Computed values

DFT (PBEsol) predicts that rhombohedral CsPbAs (R3m, No. 160) (remark: doubtful: it relaxed to a cell whose proportions differ from the given one's by over 8%) has an elastic constant C13 of 13.83 GPa, an elastic constant C33 of 33.57 GPa, an elastic constant C44 of 13.48 GPa, a Poisson's ratio (Hill average) of 0.265, a longitudinal speed of sound in a polycrystal of 2.488 km/s and a transverse speed of sound in a polycrystal of 1.408 km/s. DFT (PBEsol) gives the (100) surface of Hf5In2 (C2/m) (12.6 Å film) a density of states within about 0.2 eV of the Fermi level of 1.137 states/eV per atom. vdW-DF2 gives a two-dimensional crystal of monoclinic WMoS₂Se₂ (P2/m, No. 10) (layer count 1) (remark: doubtful: it includes the strain energy of another functional's geometry) a formation energy of -0.49 eV per atom. DD-RSH-CAM gives the S_Te defect (site 1 of 2) in monoclinic Cd₂Zn₂SeTe₃ (C2, No. 5) (substitution level 1/12) a calculated widest gap near the Fermi level of 1.938 eV and a calculated gap between filled and empty levels of 1.938 eV.